Computed values

We ran evGW@r2SCAN on Ga3BP4 in R3m, #160 (+1% uniaxial deformation along [0001]) and found that its theoretical band gap is 1.82 eV.
When AuNi2Pt3 in P4/mmm, #123 (P = 10 GPa) is calculated with AM05, the theoretical band gap is 0.00 eV.
We ran r2SCAN meta-GGA on Zn3Cd3Se2Te4 in P3m1 and found that its theoretical band gap is 0.44 eV.
We ran DD-r2SCANH on PbAtI in Cm, #8 and found that its theoretical band gap is 2.88 eV.
We ran HSE06 hybrid DFT on SnMgF6 in P312, #149 and found that its theoretical band gap is 7.57 eV.
When AuGaS2 in Cc is calculated with HSE06 hybrid DFT, the theoretical band gap is 2.17 eV.
We ran HSE06 hybrid DFT on Mg3BN3 in P4/mmm, #123 and found that its theoretical band gap is 1.36 eV.
We ran HISS+SOC on Na3H2At in I4/mmm and found that its theoretical band gap is 4.05 eV.